DFT results

We ran DFT (r2SCAN) on tetragonal Cu2SnSiAs4 (No. 82) and found that its electron occupation of the 3d subshell per copper atom is 9.7, its centre of gravity of the occupied Cu 3d states with respect to the Fermi energy is -2.98 eV, its electron occupation of the 5s subshell per tin atom is 1.4, its centre of gravity of the occupied Sn 5s states with respect to the Fermi energy is -7.70 eV, its electron occupation of the 5p subshell per tin atom is 2.2 and its electron occupation of the 3p subshell per silicon atom is 2.5.

When tetragonal Fr2US4 (No. 139) is calculated with r2SCAN+rVV10, the electron occupation of the 6d subshell per uranium atom is 3.0, the electron occupation of the 5f subshell per uranium atom is 2.8, the barycentre of the filled part of the U 5f band referenced to the valence band edge Ev is -1.32 eV, the electron occupation of the 3p subshell per sulfur atom is 4.5 and the barycentre of the filled part of the S 3p band referenced to the valence band edge Ev is -1.68 eV.

When Pd8ZnSb2 (Immm) is calculated with DFT (r2SCAN), the electron occupation of the 4d subshell per palladium atom is 9.4, the centre of gravity of the occupied Pd 4d states with respect to the Fermi energy is -2.97 eV, the electron occupation of the 3d subshell per zinc atom is 10, the centre of gravity of the occupied Zn 3d states with respect to the Fermi energy is -7.14 eV, the electron occupation of the 5s subshell per antimony atom is 1.5 and the centre of gravity of the occupied Sb 5s states with respect to the Fermi energy is -10.45 eV.

We ran r2SCAN+rVV10 on tetragonal NaInTe2 (No. 140) and found that its electron occupation of the 5s subshell per indium atom is 1.1, its barycentre of the filled part of the In 5s band referenced to the valence band edge Ev is -5.68 eV, its electron occupation of the 5p subshell per indium atom is 1.8, its electron occupation of the 5s subshell per tellurium atom is 1.8, its barycentre of the filled part of the Te 5s band referenced to the valence band edge Ev is -10.47 eV and its electron occupation of the 5p subshell per tellurium atom is 4.6.

When orthorhombic Pb4IF7 (No. 63) is calculated with DFT (r2SCAN), the electron occupation of the 2p subshell per fluorine atom is 5.6 and the barycentre of the filled part of the F 2p band referenced to the valence band edge Ev is -3.59 eV.

When tetragonal YMg12 (No. 139) is calculated with DFT (r2SCAN), the electron occupation of the 4d subshell per yttrium atom is 2.7 and the centre of gravity of the occupied Y 4d states with respect to the Fermi energy is -1.13 eV.

We ran r2SCAN+rVV10 on rhombohedral Ag8BiTe6 (No. 148) and found that its electron occupation of the 4d subshell per silver atom is 9.9, its centre of gravity of the occupied Ag 4d states with respect to the Fermi energy is -4.26 eV, its electron occupation of the 6s subshell per bismuth atom is 2.0, its centre of gravity of the occupied Bi 6s states with respect to the Fermi energy is -10.72 eV, its electron occupation of the 6p subshell per bismuth atom is 2.6 and its electron occupation of the 5s subshell per tellurium atom is 1.9.

We ran r2SCAN+rVV10 on triclinic PbOsF7 (No. 2) and found that its electron occupation of the 6s subshell per lead atom is 1.9, its barycentre of the filled part of the Pb 6s band referenced to the valence band edge Ev is -4.80 eV, its electron occupation of the 6p subshell per lead atom is 0.6, its barycentre of the filled part of the Pb 6p band referenced to the valence band edge Ev is -3.68 eV, its electron occupation of the 5d subshell per osmium atom is 5.0 and its barycentre of the filled part of the Os 5d band referenced to the valence band edge Ev is -4.33 eV.

When tetragonal Cu10Zn2Sb4S13 (No. 121) is calculated with DFT (r2SCAN), the electron occupation of the 5p subshell per antimony atom is 2.7, the electron occupation of the 3p subshell per sulfur atom is 4.8 and the barycentre of the filled part of the S 3p band referenced to the valence band edge Ev is -4.16 eV.

We ran DFT (r2SCAN) on trigonal Ce2ONSe (No. 156) and found that its electron occupation of the 5d subshell per cerium atom is 1.5, its centre of gravity of the occupied Ce 5d states with respect to the Fermi energy is -3.71 eV, its electron occupation of the 4f subshell per cerium atom is 1.0, its centre of gravity of the occupied Ce 4f states with respect to the Fermi energy is -1.28 eV, its electron occupation of the 2p subshell per oxygen atom is 4.6 and its centre of gravity of the occupied O 2p states with respect to the Fermi energy is -4.63 eV.

When tetragonal ordered Hf0.5Zr0.5Ga3 (No. 123) is calculated with DFT (r2SCAN), the electron occupation of the 5d subshell per hafnium atom is 3.3, the centre of gravity of the occupied Hf 5d states with respect to the Fermi energy is -3.25 eV, the electron occupation of the 4d subshell per zirconium atom is 3.3, the centre of gravity of the occupied Zr 4d states with respect to the Fermi energy is -3.01 eV, the electron occupation of the 4s subshell per gallium atom is 1.1 and the centre of gravity of the occupied Ga 4s states with respect to the Fermi energy is -6.87 eV.

We ran DFT (r2SCAN) on tetragonal Y12Al7As (No. 140) and found that its electron occupation of the 4p subshell per arsenic atom is 3.9 and its centre of gravity of the occupied As 4p states with respect to the Fermi energy is -3.22 eV.